Formula; Space group; Method; G [GPa]; Young modulus [GPa]
AsTeBr; C2/m, No. 12; r2SCAN+rVV10; 10; 26
ternary skutterudite Ge3Ir2S3; R-3, No. 148; r2SCAN+rVV10; 88; 219
AlSc3O6; Ia-3, No. 206; r2SCAN; 94; 242
V2Sc2C3; P4/mmm, No. 123; r2SCAN; 126; 305
VCuRb2S4; Fddd, No. 70; r2SCAN; 11; 28
RhTi; P4/mmm, No. 123; r2SCAN; 53; 145
Zn5Al2S8; I-4m2; r2SCAN; 34; 87
CoFe4SiB2; I4/mcm, No. 140; r2SCAN; 110; 281